Computed values

Compound	Symmetry	Method	Result
K2Se2O7	P1	DFT (r2SCAN)	density 3.05 g/cm³; cohesive energy 3.61 eV/atom
Pb₂Fe₂O₅	Ima2	r²SCAN+U	calculated band gap 1.87 eV